Simulation summary

DFT-LDA predicts that HfTe2 (space group P63mc) has a D(E) averaged from about 0.2 eV below to about 0.2 eV above EF of 0.334 states/eV per atom.
DFT-LDA predicts that tetragonal HfZrCu (space group P4/mmm) (remark: doubtful: the average over energy may be far from the value at the Fermi level itself, and can even change the other way) has a D(E) averaged from about 0.2 eV below to about 0.2 eV above EF of 0.556 states/eV per atom.